DFT results

Q: What does DFT (LDA) give for TiRhCoPb (F-43m) (remark: not the ground state)?
A: The density of states within about 0.2 eV of the Fermi energy is 1.063 states/eV per atom, the average vF is 1.722 10⁵ m/s, the spin polarization around the Fermi energy is -22.99 % and the maximum atom-resolved spin moment is 1.051 Bohr magnetons.

Task: estimate the DFT (LDA) result for tetragonal Ni6FeSb (P4/mmm).
Answer: density of states within about 0.2 eV of the Fermi energy 0.757 states/eV per atom, spin polarization around the Fermi energy -46.13 % and maximum atom-resolved spin moment 2.821 Bohr magnetons

Task: estimate the LDA (VWN) result for Co2Pt7 (P-31m).
Answer: density of states within about 0.2 eV of the Fermi energy 1.190 states/eV per atom, spin polarization around the Fermi energy -36.63 % and maximum atom-resolved spin moment 1.990 Bohr magnetons

Q: What does DFT (PBEsol) give for Pt2CoNiAl6 (Pm) (+3% biaxial strain in the (001) plane)?
A: The density of states within about 0.2 eV of the Fermi energy is 0.320 states/eV per atom, the ΔE vs. the undeformed cell is 22.26 meV atom⁻¹ and the ⟨σ∥⟩ (tension positive) is 7.833 GPa.

Task: estimate the vdW-DF-cx result for WMo2Ni (R-3m) (on the lattice of NbMo2Ni).
Answer: density of states within about 0.2 eV of the Fermi energy 0.975 states/eV per atom and average vF 4.137 10⁵ m/s

Q: What does rMS-RPBEl give for orthorhombic Ni4PdPtCo2 (Pmm2)?
A: The density of states within about 0.2 eV of the Fermi energy is 0.888 states/eV per atom, the spin polarization around the Fermi energy is -65.39 % and the maximum atom-resolved spin moment is 2.016 Bohr magnetons.

Q: What does DFT (PBEsol) give for tetragonal SnMn2Ge (I4mm) ((001) biaxial strain, ε = +2%)?
A: The density of states within about 0.2 eV of the Fermi energy is 0.717 states/eV per atom, the average vF is 1.368 10⁵ m/s, the ΔE vs. the undeformed cell is 9.896 meV atom⁻¹ and the ⟨σ∥⟩ (tension positive) is 5.105 GPa.

Q: What does r2SCAN-L give for tetragonal FeNaP (P4/nmm)?
A: The density of states within about 0.2 eV of the Fermi energy is 0.403 states/eV per atom.

Q: What does DFT (PBEsol) give for ZnTi2N MAX phase (+2.25% [0001]/[11-20] shear strain)?
A: The density of states within about 0.2 eV of the Fermi energy is 0.539 states/eV per atom, the ΔE vs. the undeformed cell is 1.806 meV atom⁻¹ and the shear stress is 1.974 GPa.

Task: estimate the AM05 result for orthorhombic Sn4PdRhBa2 (Amm2) (remark: doubtful: the k-mesh, or the interpolation on it, may be too coarse).
Answer: density of states within about 0.2 eV of the Fermi energy 0.461 states/eV per atom

Q: What does DFT (PBEsol) give for tetragonal VHfO4 (I-4m2)?
A: The density of states within about 0.2 eV of the Fermi energy is 0.551 states/eV per atom, the spin polarization around the Fermi energy is 94.72 % and the maximum atom-resolved spin moment is 0.809 Bohr magnetons.

Q: What does r2SCAN+rVV10 give for rhombohedral ZnCu2PdY4 (R-3m)?
A: The density of states within about 0.2 eV of the Fermi energy is 0.548 states/eV per atom.

Q: What does rev-vdW-DF2 give for tetragonal GaIn3Pt4 (I4/mmm)?
A: The density of states within about 0.2 eV of the Fermi energy is 0.393 states/eV per atom.

Task: estimate the hybrid DFT (HSE06) result for monoclinic La4As2SSe2 (C2/m) (+2% strain along [010], no Poisson relaxation).
Answer: density of states within about 0.2 eV of the Fermi energy 0.190 states/eV per atom

Task: estimate the PBEsol+SOC result for rhombohedral Fe6Co (R-3m).
Answer: density of states within about 0.2 eV of the Fermi energy 1.645 states/eV per atom

Task: estimate the WC result for hexagonal SrNa4CS (P-6m2).
Answer: density of states within about 0.2 eV of the Fermi energy 0.221 states/eV per atom

Q: What does DFT (PBEsol) give for rhombohedral Pt3Sc2Mg2 (R-3m) ((0001) biaxial strain, ε = -3%)?
A: The density of states within about 0.2 eV of the Fermi energy is 0.504 states/eV per atom, the ΔE vs. the undeformed cell is 22.17 meV atom⁻¹ and the ⟨σ∥⟩ (tension positive) is -6.526 GPa.

Q: What does DFT (r2SCAN) give for orthorhombic Cu3FeZr4 (Pmmm)?
A: The density of states within about 0.2 eV of the Fermi energy is 0.750 states/eV per atom, the spin polarization around the Fermi energy is 6.36 % and the maximum atom-resolved spin moment is 1.619 Bohr magnetons.

Q: What does DFT (r2SCAN) give for hexagonal Sn4C2TeSe (P-6m2) (P = 9 GPa) (remark: doubtful)?
A: The density of states within about 0.2 eV of the Fermi energy is 0.350 states/eV per atom.

Task: estimate the DFT (r2SCAN) result for CaTcF6 (R-3) (-1% biaxial strain in the (0001) plane) (remark: doubtful: the average over energy may be far from the value at the Fermi level itself, and can even change the other way).
Answer: density of states within about 0.2 eV of the Fermi energy 1.918 states/eV per atom

Q: What does AM05 give for tetragonal CoGe2 (P42/mnm)?
A: The density of states within about 0.2 eV of the Fermi energy is 0.493 states/eV per atom.

Q: What does BEEF-vdW give for ZrPt2Se4Te2 (Cm)?
A: The density of states within about 0.2 eV of the Fermi energy is 0.249 states/eV per atom.

Task: estimate the DFT (PBEsol) result for tetragonal Ga2TeS (P4/mmm).
Answer: density of states within about 0.2 eV of the Fermi energy 0.344 states/eV per atom and average vF 9.023 10⁵ m/s

Task: estimate the r2SCAN+SOC result for cubic TaK2Br6 (Fm-3m) (uniaxial strain ∥ [110]: -1.2%).
Answer: density of states within about 0.2 eV of the Fermi energy 0.845 states/eV per atom